DFT results

Mo₂Se₃Te in Cm, monoclinic by LDA -> reciprocal of the direction-averaged inverse hole effective mass 0.993 m_e
In₂ClBr in Amm2, orthorhombic, 2D slab, 3 layers by vdW-DF-cx -> reciprocal of the direction-averaged inverse hole effective mass 0.259 m_e
Cs₂SnCl₃I₃ in Fmm2, orthorhombic by PBE (remark: doubtful) -> reciprocal of the direction-averaged inverse hole effective mass 0.828 m_e
YAlGaN3 in Cc by PBEsol -> reciprocal of the direction-averaged inverse hole effective mass 1.258 m_e, excess enthalpy over a mechanical mixture of Cmc21 YAl₂N₃ and Cmc21 YGa₂N₃ 1.397 meV atom⁻¹
Sn₂Ge₆S₃Se₅ in Pm, monoclinic by rSCAN -> reciprocal of the direction-averaged inverse hole effective mass 0.342 m_e
Y₃BiO₄Se₂ in Amm2, orthorhombic by PBE -> reciprocal of the direction-averaged inverse hole effective mass 0.668 m_e
BiSbS₂I₂ in Pmn2₁, orthorhombic, 2D slab, 1 layer by PBE+D3 (remark: doubtful) -> reciprocal of the direction-averaged inverse hole effective mass 0.908 m_e
SnPtS₄ in P2/m, monoclinic, 2D slab, 2 layers by PBE+D3(BJ) -> reciprocal of the direction-averaged inverse hole effective mass 0.853 m_e
Al₇Ga₂P₃As₆ in Cm, monoclinic by PBE+D3 -> reciprocal of the direction-averaged inverse hole effective mass 0.247 m_e
Sc₂AlGaO₆ in R3, rhombohedral by WC (remark: doubtful) -> reciprocal of the direction-averaged inverse hole effective mass 1.293 m_e
Bi₄S₄Br₃Cl in Pm, monoclinic by LAK -> reciprocal of the direction-averaged inverse hole effective mass 0.856 m_e
Bi4Se3SI4 in Pm by LDA -> reciprocal of the direction-averaged inverse hole effective mass 0.566 m_e, Hill shear modulus 10.85 GPa, VRH Young's modulus 28.49 GPa, maximum zone-centre phonon frequency ω_max of the modelled cell 270.3 cm-1, Poisson's ratio (Hill) 0.314, isotropic aggregate VP 2.344 km/s
Al₅Sb₂PAs₂ in Cm, monoclinic by PBEsol -> reciprocal of the direction-averaged inverse hole effective mass 0.342 m_e, excess enthalpy over a mechanical mixture of Imm2 Al₅P₃As₂ and Imm2 Al₅Sb₃As₂ 19.55 meV atom⁻¹
wurtz-stannite Li₂CdSnS₄ by PBEsol -> reciprocal of the direction-averaged inverse hole effective mass 0.739 m_e
cadmium chloride (CdCl₂) in R3̄m, rhombohedral, 2D slab, 1 layer by PBE+D3(BJ) (remark: doubtful) -> reciprocal of the direction-averaged inverse hole effective mass 1.108 m_e
CaPbS₂ in R3̄m, rhombohedral by rSCAN -> reciprocal of the direction-averaged inverse hole effective mass 0.326 m_e
SnGeS4 in P2/m, sheet, 2 layers by LDA -> reciprocal of the direction-averaged inverse hole effective mass 0.515 m_e
ScInAlGaO6 in R3 by PBEsol -> reciprocal of the direction-averaged inverse hole effective mass 1.671 m_e, excess enthalpy over a mechanical mixture of R3 In₂AlGaO₆ and R3 Sc₂AlGaO₆ 6.824 meV atom⁻¹
SnGe₂SiO₈ in Pm, monoclinic by PBEsol -> reciprocal of the direction-averaged inverse hole effective mass 1.345 m_e
Zn₃Cd₅S₄Se₂Te₂ in Cm, monoclinic by mBJ -> reciprocal of the direction-averaged inverse hole effective mass 0.460 m_e
InSiGeNbO₈ in I4̄m2, tetragonal by PBEsol (remark: doubtful) -> reciprocal of the direction-averaged inverse hole effective mass 1.618 m_e
Sn₂SiGeO₈ in Immm, orthorhombic by PBEsol -> reciprocal of the direction-averaged inverse hole effective mass 1.335 m_e, Hill shear modulus 115.0 GPa, VRH Young's modulus 294.7 GPa, maximum zone-centre phonon frequency ω_max of the modelled cell 800.4 cm-1, excess enthalpy over a mechanical mixture of Cmmm SnGeO₄ and Cmmm SnSiO₄ 2.635 meV atom⁻¹
Mo3WSe2Te6 in Pmm2 by PBE (remark: doubtful) -> reciprocal of the direction-averaged inverse hole effective mass 0.725 m_e
AlGa₃B₂P₆ in Pm, monoclinic by PBE -> reciprocal of the direction-averaged inverse hole effective mass 0.254 m_e, excess enthalpy over a mechanical mixture of Pm Ga₂BP₃ and Pm Al₂BP₃ 2.177 meV atom⁻¹